According to harmonic transition-state theory on optB88-vdW//rev-vdW-DF2, the surface dissociation step HfH(NH)F* + * → HfH(NH)* + F* on Hf/N-terminated HfN(100) (remark: the same calculation in rev-vdW-DF2 missed its lab check on barriers) has a log10 of the forward rate constant in s⁻¹ at 200 °C of -0.5, a log10 of the forward rate constant in s⁻¹ at 300 °C of 1.7, a log10 of the forward rate constant in s⁻¹ at 400 °C of 3.3 and a log10 of the reverse rate constant in s⁻¹ at 300 °C, per site at unit coverages of 5.1.
According to harmonic transition-state theory on optB88-vdW//rev-vdW-DF2, cleavage of hydrogen from surface-bound CHCHCHCHCH, with CHCHCHCHC and H both staying adsorbed, on Mo₅Si₃(110) terminated by silicon (remark: the same calculation in rev-vdW-DF2 missed its lab check on barriers) has a log10 of the forward rate constant in s⁻¹ at 200 °C of 3.8, a log10 of the forward rate constant in s⁻¹ at 300 °C of 5.4, a log10 of the forward rate constant in s⁻¹ at 400 °C of 6.6 and a log10 of the reverse rate constant in s⁻¹ at 300 °C, per site at unit coverages of 4.9.
According to harmonic transition-state theory on rev-vdW-DF2, the reaction Al(CH3)3* + RuF5* → Al(CH3)3F* + RuF4* on Al/Ru-terminated RuAl(110) (remark: this method missed its lab check on barriers; only an estimate, as no saddle converged) has a log10 k_fwd (s⁻¹ per site, unit coverages) at 200 °C of 3.0, a log10 k_fwd (s⁻¹ per site, unit coverages) at 300 °C of 4.5 and a log10 k_fwd (s⁻¹ per site, unit coverages) at 400 °C of 5.6.
At the harmonic transition-state theory on rev-vdW-DF2 level, the splitting of surface-bound SiH₂I₂ into adsorbed SiHI₂ and one hydrogen adatom on the silicon-terminated (111) face of C54-structure TiSi₂ precovered with 8.8 extra silicon atoms per square nanometer (1.36 nm² cell) (remark: this method missed its lab check on clean surfaces' barriers) shows a log10 of the forward rate constant in s⁻¹ at 200 °C of 5.2, a log10 of the forward rate constant in s⁻¹ at 300 °C of 6.5, a log10 of the forward rate constant in s⁻¹ at 400 °C of 7.4, a log10 of the reverse rate constant in s⁻¹ at 300 °C, per site at unit coverages of 1.1 and a log10 of the reactive sticking coefficient at 300 °C of -5.9.
At the harmonic transition-state theory on r²SCAN+rVV10//rev-vdW-DF2 level, dissociation of adsorbed Rh(hfac)(CO)₂ into adsorbed Rh(CF₃C(O)CC(CF₃)O)(CO)₂ and adsorbed H on Rh(111) carrying 10.2 preadsorbed Si atoms per nm² (1.57 nm² cell, hfac: hexafluoroacetylacetonate) (remark: the same calculation in rev-vdW-DF2 missed its lab check on clean surfaces' barriers; the surface itself rearranges; the barrier may be too high, as the path starts above the reactants' lowest state; the slab's lower magnetic state isn't used; may be too fast, as any rise to the separated fragments isn't counted) shows a log10 of the forward rate constant in s⁻¹ at 200 °C of 6.6, a log10 of the forward rate constant in s⁻¹ at 300 °C of 7.7 and a log10 of the forward rate constant in s⁻¹ at 400 °C of 8.5.
According to harmonic transition-state theory on RPBE//rev-vdW-DF2, the reaction Mo(PhMe)2* → Mo(cyclo[C(CH2)CHCHCHCHCH])(PhMe)* + H* on Mo(110) precovered with 9.1 H per nm² (1.75 nm² cell) (remark: may be too fast, as any rise to the separated fragments isn't counted; the reactant is unbound in this method, so this means little) has a log10 of the forward rate constant in s⁻¹ at 200 °C of 11.1, a log10 of the forward rate constant in s⁻¹ at 300 °C of 11.4 and a log10 of the forward rate constant in s⁻¹ at 400 °C of 11.7.
According to harmonic transition-state theory on rev-vdW-DF2, the reaction Ru(hfac)2(CO)2* → Ru(hfac)2(CO)* + CO* on Ru(0001) precovered with 15.7 Zn per nm² (1.59 nm² cell, hfac: hexafluoroacetylacetonate) (remark: this method missed its lab check on clean surfaces' barriers; may be too fast, as any rise to the separated fragments isn't counted) has a log10 of the forward rate constant in s⁻¹ at 200 °C of -5.5, a log10 of the forward rate constant in s⁻¹ at 300 °C of -2.2, a log10 of the forward rate constant in s⁻¹ at 400 °C of 0.0 and a log10 of the reactive sticking coefficient at 300 °C of -17.3.
According to harmonic transition-state theory on RPBE//rev-vdW-DF2, the reaction Ir(cod)(Cp)* → Ir(cyclo[CCHCHCHCH])(cod)* + H* on Ir(211) precovered with 1.6 (Cp) per nm² (1.82 nm² cell, cod: 1,5-cyclooctadiene) (remark: an adsorbate's ring lies on the surface, and has nearly left its metal; the barrier may be far too high, as the path may not begin at the reactant's lowest pose; may be too fast, as any rise to the separated fragments isn't counted; the reactant is unbound in this method, so this means little) has a log10 of the forward rate constant in s⁻¹ at 200 °C of 4.3, a log10 of the forward rate constant in s⁻¹ at 300 °C of 5.8 and a log10 of the forward rate constant in s⁻¹ at 400 °C of 6.8.
According to harmonic transition-state theory on rev-vdW-DF2, the splitting of surface-bound C₂H₂ into 2 surface-bound CH fragments on aluminum-terminated Ni₂Al₃(10-11) (remark: this method missed its lab check on barriers) has a log10 of the forward rate constant in s⁻¹ at 200 °C of -6.5, a log10 of the forward rate constant in s⁻¹ at 300 °C of -3.0, a log10 of the forward rate constant in s⁻¹ at 400 °C of -0.5, a log10 of the reverse rate constant in s⁻¹ at 300 °C, per site at unit coverages of -16.0 and a log10 of the reactive sticking coefficient at 300 °C of 0.0.
At the harmonic transition-state theory on rev-vdW-DF2 level, TiBr₄* → TiBr₃* + Br* on Al₃Ti(110), Al-terminated, 5.7 C₂H₅ nm⁻² precoverage (1.4 nm² cell) (remark: this method missed its lab check on clean surfaces' barriers; the barrier may be too high, as the path starts above the reactants' lowest state; the program warned about an electronic state; the layer rearranges into a higher form than its reference, and a lower one may exist; only an estimate, as no saddle converged; may be too fast, as any rise to the separated fragments isn't counted) shows a log10 of the forward rate constant in s⁻¹ at 200 °C of -0.2, a log10 of the forward rate constant in s⁻¹ at 300 °C of 2.0, a log10 of the forward rate constant in s⁻¹ at 400 °C of 3.6 and a log10 of the probability of reaction per impinging gas molecule at 300 °C, provided the layer does not block it of -11.7.
According to harmonic transition-state theory on optB88-vdW//rev-vdW-DF2, the reaction H2* → 2 H* on Si-terminated tetragonal WSi2(112) precovered with 4.8 CH per nm² (1.24 nm² cell) (remark: the same calculation in rev-vdW-DF2 missed its lab check on clean surfaces' barriers; the surface itself rearranges) has a log10 of the forward rate constant in s⁻¹ at 200 °C of 3.4, a log10 of the forward rate constant in s⁻¹ at 300 °C of 4.5, a log10 of the forward rate constant in s⁻¹ at 400 °C of 5.2, a log10 of the reverse rate constant in s⁻¹ at 300 °C, per site at unit coverages of -3.8 and a log10 of the probability of reaction per impinging gas molecule at 300 °C, provided the layer does not block it of -6.9.
According to harmonic transition-state theory on optB88-vdW//rev-vdW-DF2, the reaction cyclo[CH(CH2CH3)CH2CH2CH2CH2]* → cyclo[C(CH2CH3)CH2CH2CH2CH2]* + H* on Co/Si-terminated CoSi2(110) (remark: the same calculation in rev-vdW-DF2 missed its lab check on barriers) has a log10 of the forward rate constant in s⁻¹ at 200 °C of -0.8, a log10 of the forward rate constant in s⁻¹ at 300 °C of 1.6, a log10 of the forward rate constant in s⁻¹ at 400 °C of 3.2, a log10 of the reverse rate constant in s⁻¹ at 300 °C, per site at unit coverages of 5.4 and a log10 of the reactive sticking coefficient at 300 °C of -8.7.
At the harmonic transition-state theory on r²SCAN+rVV10//rev-vdW-DF2 level, the reaction H2* + Cl* → HCl* + H* on Al-terminated Al3Ta(110) precovered with 8.6 Cl per nm² (1.4 nm² cell) (remark: the same calculation in rev-vdW-DF2 missed its lab check on clean surfaces' barriers; the surface itself rearranges; an adsorbed state may be short-lived; the layer has a lower arrangement that the search missed; may include a further rebuilding of the surface) shows a log10 k_fwd (s⁻¹ per site, unit coverages) at 200 °C of -7.9, a log10 k_fwd (s⁻¹ per site, unit coverages) at 300 °C of -4.9 and a log10 k_fwd (s⁻¹ per site, unit coverages) at 400 °C of -2.9.
At the harmonic transition-state theory on RPBE//rev-vdW-DF2 level, SiH₂Cl₂(ad) → SiHCl₂(ad) + H(ad) on Co/Si-terminated CoSi(100) precovered with 8.5 × 10¹⁴ Cl atoms/cm² (1.17 nm² cell) (remark: the surface itself rearranges; it may split as it lands; getting through the layer probably has a higher barrier; the reactant is unbound in this method, so this means little) shows a log10 of the forward rate constant in s⁻¹ at 200 °C of -9.0, a log10 of the forward rate constant in s⁻¹ at 300 °C of -5.4 and a log10 of the forward rate constant in s⁻¹ at 400 °C of -2.9.
At the harmonic transition-state theory on rev-vdW-DF2 level, the reaction Al(CH3)* → Al* + CH3* on Al-terminated D023-ZrAl3(110) (remark: this method missed its lab check on barriers) shows a log10 of the forward rate constant in s⁻¹ at 200 °C of 3.8, a log10 of the forward rate constant in s⁻¹ at 300 °C of 5.2, a log10 of the forward rate constant in s⁻¹ at 400 °C of 6.2 and a log10 of the reverse rate constant in s⁻¹ at 300 °C, per site at unit coverages of 6.4.
At the harmonic transition-state theory on optB88-vdW//rev-vdW-DF2 level, the surface reaction NbCl₅* → NbCl₄* + Cl* over Si-terminated NbSi₂(10-12) with a preadsorbed Cl density of 7.8 per nm² (1.53 nm² cell) (remark: the same calculation in rev-vdW-DF2 missed its lab check on clean surfaces' barriers; the surface itself rearranges; the layer has a lower arrangement that the search missed; the saddle has no imaginary mode on a rigid slab; the layer rearranges into a higher form than its reference, and a lower one may exist; may be too fast, as any rise to the separated fragments isn't counted) shows a log10 of the forward rate constant in s⁻¹ at 200 °C of -17.8, a log10 of the forward rate constant in s⁻¹ at 300 °C of -12.9 and a log10 of the forward rate constant in s⁻¹ at 400 °C of -9.6.